Calculated properties

α-calcium difluoride | PBEsol | static dielectric constant: 7.8 [lab value: static permittivity 6.81 (fluorite, at 1 MHz)]